DFT results

Within LAK, Ta2Nb2CrN5 in P-6m2 (remark: doubtful: it includes the strain energy of another functional's geometry) is found to have an enthalpy of formation of -1.01 eV atom⁻¹.

Within revTPSS, cubic CrMg$_{6}$ intermetallic in Fm-3m, No. 225 (remark: not the ground state) is found to have an enthalpy of formation of 0.30 eV atom⁻¹.

trigonal ordered Sn$_{0.5}$Ge$_{0.5}$Pb$_{5}$ in P3m1, No. 156 was studied in PBEsol, where its enthalpy of formation equals 0.30 eV atom⁻¹.

Within HSE06, tetragonal hafnium iron nickel silicide (HfFeNiSi$_{2}$) in I-4m2, No. 119 is found to have an enthalpy of formation of -0.49 eV atom⁻¹.

orthorhombic ordered Ti$_{0.25}$Zr$_{0.75}$Pt in Pmmm, No. 47 was studied in r2SCAN, where its enthalpy of formation equals -0.98 eV atom⁻¹.

orthorhombic yttrium scandium indium nitride (Y$_{2}$ScInN$_{4}$) in Fmmm, No. 69 was studied in PBEsol, where its enthalpy of formation equals -1.39 eV atom⁻¹.

rhombohedral bismuth nickel oxide (BiNiO$_{3}$) in R-3c, No. 167 was studied in r2SCAN, where its enthalpy of formation equals -1.11 eV atom⁻¹.

cubic platinum fluoride (PtF$_{2}$) in Pa-3, No. 205 was studied in LAK (remark: doubtful: it includes the strain energy of another functional's geometry), where its enthalpy of formation equals -1.05 eV atom⁻¹.